Calculated properties

wurtzite gallium(III) nitride, Li on the Ga site paired with an interstitial Li atom, charge 0, spin 1/2, about Cs symmetry, nucleus: Ga with 4 N at 1.93 to 1.96 Å, 1.94 Å from the atom with the most spin | DFT-HSE06 (remark: the isotropic part lacks core polarization) | smallest-magnitude principal value of the ⁶⁹Ga hyperfine tensor: -84.8 MHz | intermediate-magnitude principal value of the ⁶⁹Ga hyperfine tensor: -86.3 MHz | largest-magnitude principal value of the ⁶⁹Ga hyperfine tensor: -90.0 MHz
cubic gallium(III) arsenide, N on the As site paired with S on the As site, charge 0, spin 1/2, about Cs symmetry, nucleus: Ga with 1 N at 2.05 Å and 3 As at 2.48 to 2.51 Å, 3.38 Å from the atom with the most spin | DFT-HSE06 (remark: this charge is never the stable one; probably depends on the cell's size; the isotropic part lacks core polarization) | smallest-magnitude principal value of the ⁶⁹Ga hyperfine tensor: 297 MHz | intermediate-magnitude principal value of the ⁶⁹Ga hyperfine tensor: 300 MHz | largest-magnitude principal value of the ⁶⁹Ga hyperfine tensor: 317 MHz
beta-Ga2O3 [C2/m], Tc on Ga's site, charge +1, spin 3/2, on the Ga site with 6 O at a mean 2.00 Å, about Cs symmetry, nucleus: Ga with 4 O at 1.82 to 1.89 Å, 3.45 Å from the atom with the most spin, mean of 2 alike | DFT-HSE06 (remark: the isotropic part lacks core polarization) | smallest-magnitude principal value of the ⁶⁹Ga hyperfine tensor: 8.65 MHz | intermediate-magnitude principal value of the ⁶⁹Ga hyperfine tensor: 8.70 MHz | largest-magnitude principal value of the ⁶⁹Ga hyperfine tensor: 11.2 MHz